HISS predicts that an Al vacancy near the interface of pseudomorphic Al0.5Ga0.5N on GaN(0001) (3.5 Å into the Al0.5Ga0.5N from interface 2, the N face, (000-1), of GaN against Al0.5Ga0.5N, at a site bonded to 4 N) (remark: one site in one model; a metastable level in HSE06; the defect moves or rebonds away from this site; not converged with the cell's size; the same calculation in HSE06 missed its lab check) has a transition level above valence band of GaN (+3/+2) of 1.24 eV.
HISS gives Ga on Si's site near the interface of SiO2 on the polar faces of GaN (1.3 Å into the amorphous SiO2 from interface 2, the N face, (000-1), of GaN against SiO2, at a site bonded to 1 N + 3 O) (remark: one site in one model; involves a charge at which the stack's own anions bond to each other; the same calculation in HSE06 missed its lab check) a transition level above valence band of GaN (+1/-1) of 1.43 eV.
HSE06 gives an N vacancy with added OH near the interface of Al2O3 on GaN(0001) (1.5 Å into the GaN from interface 1, the Ga face, (0001), of GaN against Al2O3) (remark: one site in one model; the passivant doesn't stay bonded at the defect; this method missed its lab check) a transition level above valence band of GaN (+2/0) of 2.10 eV.
r²SCAN predicts that interstitial O near the Al2SiO5/GaN(0001) interface (5.4 Å into the GaN from interface 2, the N face, (000-1), of GaN against Al2SiO5, bonded to 4 Ga at charge +2, bonded to 3 Ga at charge -2) (remark: one site in one model; one charge is only metastable; the same calculation in HSE06 missed its lab check) has a transition level above valence band of GaN (0/-1) of 2.75 eV.
TASK predicts that an N vacancy plus H close to the interface between Si3N4 and a polar face of GaN (depth 1.4 Å in a-Si3N4 from interface 2 with the N face (000-1) of GaN) (remark: one site in one model; the passivant doesn't stay bonded at the defect; its depth differs with its charge; the same calculation in HSE06 missed its lab check) has a transition level above valence band of GaN (+2/0) of 2.22 eV.
HSE06 gives a Ga vacancy near the HfO2/GaN(0001) interface (GaN side of interface 1, the Ga-face (0001) of GaN facing HfO2, 3.5 Å in, 4 N neighbours) (remark: one site in one model; the defect moves or rebonds away from this site; includes a wider rearrangement of the stack; this method missed its lab check) a transition level above valence band of GaN (+3/+2) of 1.32 eV, a transition level below conduction band of GaN (+3/+2) of 1.89 eV, a transition level above valence band of amorphous HfO2 (+3/+2) of 2.41 eV, a transition level below conduction band of amorphous HfO2 (+3/+2) of 3.14 eV, a transition level above valence band of GaN (+2/-2) of 1.67 eV and a transition level below conduction band of GaN (+2/-2) of 1.54 eV.
HSE06 gives a V_N–H complex near the pseudomorphic Al0.25Ga0.75N/GaN(0001) interface (1.0 Å into the Al0.25Ga0.75N from interface 1, the Ga face, (0001), of GaN against Al0.25Ga0.75N) (remark: one site in one model; a metastable level; the passivant doesn't stay bonded at the defect; its depth differs with its charge; this method missed its lab check) a transition level above valence band of GaN (+4/+3) of 0.63 eV.